Simulation summary

crystal, symmetry, system, method, remark, result
free-standing (-111) slab of monoclinic (P21/c) HfO2 with 6 cation layers, -, "bare, doped with 1 N for O and 1 F for O per 44 Å² cell, dopants in the second cation layer", r2SCAN+rVV10, not checked against measurements; the k-mesh can miss a band edge, ionisation energy (face near the dopants) 6.94 eV; ionisation energy (far face) 6.85 eV; electron affinity (face near the dopants) 2.74 eV; electron affinity (far face) 2.66 eV; theoretical band gap (counting any surface states) 4.19 eV
ordinary-density a-SiO2 constructed with a bond-switching algorithm, -, "one He atom, transition state with closest guest–host pair He···O at 2.34 Å, in one cell's bottleneck, bounded by a ring of 8 Si plus 8 O and centred 2.12 Å from the nearest atom of the glass without the guest", r2SCAN+rVV10, the glass is a bond-switching model, harmonic wavenumber of the guest with the glass held still (highest mode) 430 cm-1; harmonic wavenumber of the guest with the glass held still (2nd highest mode) 140 cm-1
Ti5Si3 (pentatitanium trisilicide), "P63/mcm, No. 193", Ti–Si vacancy pair, PBEsol + transition-state theory with r2SCAN vibrations, the same calculation in r2SCAN missed its lab check on diffusion in compounds, log10 of the defect's own diffusion coefficient in cm²/s at 300 °C (in the basal plane) -17.5
gas-phase reaction ZnMe(NiPr2) → ZnMe(NHiPr) + propene, -, -, r2SCAN-D4//PBE0-D3(BJ), not checked against measurements, reaction enthalpy at 298 K 77.3 kJ/mol
amorphous In-Ga-Zn-O (In:Ga:Zn = 3:1:1), -, "O atom (bonded to 2 In, 1 Ga and 1 Zn; 2.91 Å from the defect) at an O vacancy holding one H (charge -1; as H on metal; the missing O was bonded to 2 In and 2 Zn; nearest metals Zn at 2.0 Å, In at 2.3 Å, In at 2.4 Å, Ga at 2.5 Å and Zn at 2.6 Å)", LAK on r2SCAN geometries, "such values missed their lab check; a learned potential made the glass; it may ionize in a larger cell; metals trap two of the electrons, and in HSE06 such forms are almost never as stable as charge +1", quadrupole coupling C_Q of ¹⁷O -2.53 MHz
gaseous In(acac)3, -, acac: acetylacetonato, PBE0-D3(BJ), -, In-O distance (centre to ligand) 2.139 Å; intrinsic atomic orbital charge on the central In 1.37 e; Bader charge on the central In 2.09 e
hafnon (hafnium orthosilicate), -, "vacancy–vacancy complex (VSi–VO), defect charge -1, electron spin 1/2, point symmetry ~C1", HSE, this charge is never the stable one, net spin on all the Hf atoms -0.01 electrons; net spin on all the O atoms 1.00 electrons; net spin on all the Si atoms 0.01 electrons
amorphous In-Ga-Zn-O (In:Ga:Zn = 3:1:2), -, "O atom (bonded to 3 In and 1 Zn at 2.13 to 2.22 Å), pristine structure from quench run 7", r²SCAN, such values missed their lab check; a learned potential made the glass, quadrupole coupling C_Q of ¹⁷O 4.17 MHz; field-gradient asymmetry η 0.28
Cu6 cluster adsorbed on clean InP(110), -, lowest in energy among the flat-lying isomers, r2SCAN+rVV10, the flat form isn't level, shortest Cu-Cu distance within the cluster 2.26 Å; shortest distance to a surface P atom 2.15 Å; net Bader charge on the cluster 0.08 e; net Hirshfeld spin moment on the cluster 0.0 μB; adhesion energy against the free cluster frozen in this shape (positive if bound) 9.49 eV
"rupture of the Si–O bond of SiH(SiH3)2-OH, a molecular model of silicon, by HF in aqueous medium", -, "3 additional explicit H₂O, etchant at 1 mol L⁻¹, associative reaction path", ωB97M-V/C-PCM//B3LYP-D4, this method missed its lab check, "Gibbs energy barrier at 25 °C (largest rise from the reactants or any minimum reached first) 67.8 kJ/mol; log10 of the Eyring rate per bond in s⁻¹ (25 °C, 1 mol/L of etchant) 0.9"
face-centered cubic rhodium metal, -, Si substitutional (SiRh), RPBE, the same calculation in PBEsol missed its lab check, relaxation volume -1.9 Å³; slope of the formation energy with tensile biaxial strain in the (111) plane 42 meV/%; slope of the formation energy with tensile strain under uniaxial stress along [100] 11 meV/%
MeCp adlayer on the Ru(0001) surface, -, 1.59 nm² of surface per periodic cell, RPBE//rev-vdW-DF2, not checked against measurements, "mean formation energy per adsorbate (0.6 per nm², against CH4(g) and H2(g)) 6.33 eV; mean formation energy per adsorbate (1.3 per nm², against CH4(g) and H2(g)) 6.43 eV; mean formation energy per adsorbate (1.9 per nm², against CH4(g) and H2(g)) 6.55 eV; mean formation energy per adsorbate (2.5 per nm², against CH4(g) and H2(g)) 6.68 eV; mean formation energy per adsorbate (3.1 per nm², against CH4(g) and H2(g)) 7.23 eV; mean formation energy per adsorbate (4.4 per nm², against CH4(g) and H2(g)) 8.01 eV"
"H-covered Si(001)-2×1, strained by +1.5% in its plane", -, "reaction GeH4(g) + H* → GeH3* + H2(g) (exchange with a surface group; the molecule's Ge atom gives one of its own H atoms to the leaving group, and takes the surface's) at a surface Si atom, 2.44 nm² cell", ωB97M-V//r2SCAN+rVV10 with a CCSD(T) cluster correction, not checked against measurements, "adsorption energy before reaction (negative if bound) -0.27 eV; reaction energy (from the separated reactants to the separated products) -0.30 eV; reaction energy (from the separated reactants to the adsorbed products, before desorption) -0.33 eV; desorption energy of the gaseous product 0.04 eV"
non-defect O atom near the interface of a-In3GaZn2O8 with an a-HfO2 overlayer, -, "0.1 Å into the amorphous HfO2 from interface 2, total charge +1, reaction: O-H → H on another O, sought towards the channel's middle", r2SCAN + harmonic transition-state theory, "one path at one site in one model; may include a change elsewhere in the stack; only H's modes are counted, with one too many at the saddle; no tunnelling; not checked against measurements", "kinetic isotope effect on the forward rate, hydrogen over deuterium (at 125 °C) 1.2; kinetic isotope effect on the forward rate, hydrogen over deuterium (at 400 °C) 1.2; kinetic isotope effect on the reverse rate, hydrogen over deuterium (at 125 °C) 1.3; kinetic isotope effect on the reverse rate, hydrogen over deuterium (at 400 °C) 1.2"
"freestanding (010)-oriented ZrO2 thin film 5 cation layers thick, cut from the ferroelectric orthorhombic Pca2_1 phase", -, "polar axis along c, clean surfaces", r2SCAN+rVV10, not checked against measurements; it may have no barrier to the lower form; only metastable, mean bond length of O bound to 2 cations (at the face with the lower vacuum level) 2.04 Å; mean Bader charge of O bound to 2 cations (at the face with the lower vacuum level) -1.27 e; mean bond length of O bound to 3 cations (at the face with the lower vacuum level) 2.12 Å; mean Bader charge of O bound to 3 cations (at the face with the lower vacuum level) -1.34 e
bare W(110) surface, -, "O atom (in ClMoO2; bonded to Mo, and to W of the surface) of the adsorbed product of the step MoO2Cl2 → MoO2Cl* + Cl*, surface coverage 0.88 nm⁻²", RPBE ΔSCF on r2SCAN+rVV10 geometries, "its lab check passed, but had no case like this; the product may have lower forms", "core-level O 1s binding energy (from the Fermi level, calibrated to one measured line) 530.01 eV"